Computed values

formula & space group & system & experimental value & method & remark & result \\
\hline
Cd1 O3 Zn2 & P3m1 & - & - & MACE-MPA-0 (machine-learned potential) & - & G$_{Hill}$ 27.42 GPa; isotropic Young's modulus in the Voigt–Reuss–Hill (VRH) scheme 75.96 GPa; second-order elastic constant C$_{11}$ 157.4 GPa; second-order elastic constant C$_{12}$ 82.19 GPa; second-order elastic constant C$_{13}$ 79.22 GPa; second-order elastic constant C$_{33}$ 202.6 GPa \\
Bi2Te3-type In$_2$Te$_3$ & - & pressurized to 1 GPa & In2Te3 (F-43m) at ambient pressure: band gap 1.0 eV (298 K) & HSE06+D3(BJ) & - & calculated E$_g$ 0.0 eV \\
Al1 Ir1 Rh1 Ti1 & I$\bar{4}$m2 & - & - & PBEsol & - & minimum optical phonon frequency ω$_{min}$ at the Γ point (imaginary modes negative) 140.4 cm^-1 \\
Hg2 Mg1 Te6 Zn3 & Pmm2 & - & - & PET-OMat-S (machine-learned potential) & - & E$_f$ -0.4 eV atom⁻¹ \\
F6 Ga1 In1 Pb1 & P312 & - & - & vdW-DF-cx & doubtful: it includes the strain energy of another functional's geometry & E$_f$ -2.3 eV atom⁻¹ \\
Al3 Co3 Li3 Nb2 Ta1 & Imm2 & ordered Imm2 structure with 33% unlike-atom pairs & - & r2SCAN & - & volume per atom 13 Å³/atom \\
Mg1 Se2 Te2 Zn3 & Cmmm & - & - & r2SCAN & - & volume per atom 22 Å³/atom \\
La2 Mg1 O2 Pd1 Sb2 & P$\bar{4}$m2 & - & - & MACE-MPA-0 (machine-learned potential) & - & E$_f$ -2.0 eV atom⁻¹ \\
As3 Bi1 Ga5 N1 & R3m & - & - & r2SCAN & - & volume per atom 22 Å³/atom \\
IrCuAl2 & Cmme & - & - & PET-OMat-S (machine-learned potential) & - & E$_f$ -0.7 eV atom⁻¹ \\
Mo2 Zr5 & I4/mmm & same cell size and shape as Nb$_5$Mo$_2$ & - & vdW-DF-C09 & - & electronic DOS in a window of about ±0.2 eV centered on the Fermi energy 1.322 states/eV per atom \\
I6 In2 Na1 Y1 & R3 & - & - & WC & - & m$_e$* 1.39 mₑ \\
As1 Li1 Mg1 Pt1 & F$\bar{4}$3m & - & - & MACE-MPA-0 (machine-learned potential) & - & minimum optical phonon frequency ω$_{min}$ at the Γ point (imaginary modes negative) 92.31 cm^-1 \\
AgSmSe2 & R-3m & on the lattice of NaSmSe2 & - & PBEsol & - & electronic DOS in a window of about ±0.2 eV centered on the Fermi energy 2.550 states/eV per atom; mean carrier speed at the Fermi energy 0.564 10⁵ m/s; spin polarization around the Fermi energy 94.96 %; maximum spin magnetic moment on a single atom 5.277 μB \\
Cl1 Lu1 O4 Sb2 & P4/mmm & - & - & SevenNet-l3i5 (machine-learned potential) & - & E$_f$ -2.1 eV atom⁻¹ \\
Bi1 In2 Sb1 Zr12 & Fm$\bar{3}$ & - & - & r2SCAN & - & E$_f$ -0.3 eV atom⁻¹ \\
cinnabar (HgS) & P3$_2$21 & pressurized to 1 GPa & - & TPSS & - & hole effective mass (harmonic mean over directions) 1.148 mₑ \\
Cd1 In2 O6 Si1 & R3 & ordered R3 structure with 38% unlike-atom pairs & - & HSE06 & - & volume per atom 11 Å³/atom \\
C4 Ti5 Zr1 & P3m1 & - & - & MACE-MPA-0 (machine-learned potential) & - & E$_f$ -0.7 eV atom⁻¹ \\
C4 O6 & P2$_1$/c & - & - & rVV10 & - & mean radius of the first coordination shell around the oxygen site 1.352 Å \\
Pb2 S2 Se1 Zn1 & Cmc2$_1$ & - & - & PBEsol & - & m$_e$* 0.37 mₑ \\
Ba3 Mn1 O4 & R$\bar{3}$c & - & - & PET-OMat-S (machine-learned potential) & - & bulk modulus 66 GPa \\
Al3 Co1 Ta4 & Cm & - & - & PET-OMat-S (machine-learned potential) & - & minimum optical phonon frequency ω$_{min}$ at the Γ point (imaginary modes negative) 73.60 cm^-1 \\
S1 Se1 Zr1 & P$\bar{4}$m2 & - & - & PBEsol & - & volume per atom 24 Å³/atom \\